Calculated properties

| crystal | space group | case | theory | result |
|---|---|---|---|---|
| trigonal ordered Cd0.25Zn0.75S | P3m1 | biaxially strained by +1.5% in the (10-10) plane | r2SCAN+D4 | energy relative to the unstrained cell 3.699 meV/atom; mean in-plane stress, positive in tension 1.887 GPa |
| W4SSe7 | Cm | +3% uniaxial strain along [100], other dimensions held | LDA | energy relative to the unstrained cell 3.187 meV/atom; uniaxial stress, positive in tension 1.518 GPa |
| hexagonal tantalum molybdenum nitride TaMo2N3 | P-6m2 | -2% axial strain in the [0001] direction | PET-OMat-S (machine-learned potential) | energy relative to the unstrained cell 7.336 meV/atom; uniaxial stress, positive in tension -11.23 GPa |
| orthorhombic ordered InP0.5As0.25Sb0.25 | Pmm2 | +2.25% axial strain in the [010] direction | PBE+D4 | energy relative to the unstrained cell 2.739 meV/atom; uniaxial stress, positive in tension 1.424 GPa |
| tetragonal Pb3SnSeTe3 | P4/mmm | +1% axial strain in the [110] direction | SCAN | energy relative to the unstrained cell 1.131 meV/atom; uniaxial stress, positive in tension 1.135 GPa |
| hexagonal Hg3AsSe4I | P63mc | shear strain of +3.38% between the [1-100] and [11-20] directions | PBE+D3(BJ) | energy relative to the unstrained cell 1.951 meV/atom; shear stress 0.649 GPa |
| W2S3Se | Pmm2 | -1% uniaxial strain along [001] | GFN1-xTB (tight binding) | energy relative to the unstrained cell 1.064 meV/atom; uniaxial stress, positive in tension -1.982 GPa |
| α-quartz SiO2 | - | biaxially strained by -1.2% in the (0001) plane | Tersoff (force field) | energy relative to the unstrained cell 1.360 meV/atom; mean in-plane stress, positive in tension -1.314 GPa |